Within PET-OMat-S (machine-learned potential), the Ti-Ta-Ir-Ru compound TiTaIrRu5 (Pmm2) is found to have a formation energy of -0.27 eV/atom.

Within PBEsol, the copper tin chloride CuSnCl3 (Pm) is found to have a formation energy of -0.78 eV/atom.

Within LDA, the Pd-Au-Sn compound PdAuSn6 (R-3) (remark: doubtful: it includes the strain energy of another functional's geometry) is found to have a formation energy of -0.17 eV/atom.

Within PBEsol, Sc3GaSe3S3 (R3) is found to have a formation energy of -1.44 eV/atom.